First-principles data

With DFT (r2SCAN), we obtain for Al3MnSc3Ge2 in P-62m, #189 a Bader volume averaged over Sc sites of 11.7 Å³, a Bader volume averaged over Mn sites of 24.6 Å³, a Bader volume averaged over Al sites of 12.8 Å³ and a Bader volume averaged over Ge sites of 29.3 Å³. With DFT (r2SCAN), we obtain for Pu3BiK4O12 in I4/mmm, #139 a total ms (with SOC) of 4.71 μB per formula unit. With DFT (r2SCAN), we obtain for Ti2Co6B in Fm-3m a modulus of elasticity in shear of 107 GPa, a Young's modulus E of 278 GPa, a transverse contraction ratio of 0.30, a D_calc of 7.89 g cm⁻³, a hydrostatic bulk modulus of 229 GPa and an AU of 0.14. Calculations on RuV2Hf2 in I4/mmm, #139 with DFT (r2SCAN) yield a 5d orbital population per Hf atom (occupied states) of 3.0, a normalized first moment of the occupied Hf 5d projected density of states about EF of -2.31 eV, a 3d orbital population per V atom (occupied states) of 3.9, a normalized first moment of the occupied V 3d projected density of states about EF of -1.57 eV, a 4d orbital population per Ru atom (occupied states) of 7.4 and a normalized first moment of the occupied Ru 4d projected density of states about EF of -2.71 eV. Calculations on GaLiAs2O7 in C2, #5 with GW (G0W0@r2SCAN) yield a theoretical energy gap of 6.15 eV. With DFT (r2SCAN), we obtain for HfLa2O5 in Pnma, #62 a single-crystal elastic constant C11 of 171 GPa, a single-crystal elastic constant C12 of 82.7 GPa, a single-crystal elastic constant C13 of 89.4 GPa, a single-crystal elastic constant C22 of 223 GPa, a single-crystal elastic constant C23 of 97.9 GPa and a single-crystal elastic constant C33 of 180 GPa. Calculations on RuCrV2 in Fm-3m, #225 with DFT (r2SCAN) yield a formation enthalpy of -0.25 eV atom⁻¹. Calculations on TaLiRb2Te4 in Fddd, #70 with r2SCAN+rVV10 yield a NN Ta–Te separation of 2.61 Å, a NN Li–Te separation of 2.72 Å and a NN Rb–Te separation of 3.77 Å.